Computed values

Task: estimate the PBE+D3(BJ) result for monoclinic InSe (space group C2/m) (external pressure of 1 GPa) (remark: doubtful: the gap is so narrow that the bands may be inverted).
Answer: hole mass (harmonic mean over directions) 0.208 m_e
Measurements on InSe (γ, R3m) at ambient pressure find a hole mass of 0.73 m_e (in the basal plane, photoluminescence).

Task: estimate the DFT-PBEsol result for MnFeNi6 (space group P4/mmm) (-3% biaxial strain in the (001) plane).
Answer: density of states within about 0.2 eV of the Fermi level 0.781 states/eV per atom, spin polarisation near the Fermi level -31.65 %, largest spin moment on one atom 3.127 μB, energy relative to the unstrained cell 19.38 meV/atom and mean in-plane stress, positive in tension -10.31 GPa

Task: estimate the DFT-r2SCAN result for SnCuAg2 (space group P-6m2) (external pressure of 12 GPa).
Answer: theoretical band gap 0.00 eV

Task: estimate the PW91 result for LiFe6Ge3Si (space group R3m).
Answer: net magnetic moment 0.87 μB per atom

Q: What does AM05 give for hcp Nb?
A: The density of states within about 0.2 eV of the Fermi level is 1.302 states/eV per atom.

Task: estimate the HSE06@PBE result for Hf3Si3N8 (space group R3) (uniaxial strain ε = +1.5% along [0001]).
Answer: theoretical band gap 4.01 eV

Task: estimate the rev-vdW-DF2 result for Mo3WS4Se4 (space group Pm).
Answer: lattice constant a 5.598 Å, lattice constant b 3.234 Å, lattice constant c 12.73 Å, density 6.597 g/cm³, mean distance to the nearest neighbour 2.454 Å and β of the conventional cell 90.02 °

Task: estimate the r2SCAN+rVV10 result for Sc2InGaO6 (space group R3) (+0.5% biaxial strain in the (0001) plane) (remark: doubtful).
Answer: hole mass (harmonic mean over directions) 2.268 m_e

Q: What does PBE+U give for Cr2Rb2Cs4O7 (space group P21/c)?
A: The formation energy is -1.88 eV per atom.

Task: estimate the DFT (LDA) result for C (space group Fd-3m) (+2% biaxial strain in the (001) plane).
Answer: lowest optical phonon at the zone centre (negative if imaginary) 1285 cm⁻¹

Q: What does vdW-DF-cx give for HfBe5 (space group P6/mmm) (remark: doubtful: the result may have an error that comes from the set-up or the analysis)?
A: The elastic constant C44 is 210.7 GPa, the Poisson's ratio (Hill average) is 0.236, the longitudinal speed of sound in a polycrystal is 7.464 km/s, the transverse speed of sound in a polycrystal is 4.386 km/s and the elastic Debye temperature is 667.5 K.

Task: estimate the PET-MAD-S 1.6 (machine-learned potential) result for SnPbAs2 (space group P-6m2) (remark: without LO-TO splitting).
Answer: highest zone-center phonon frequency 169 cm⁻¹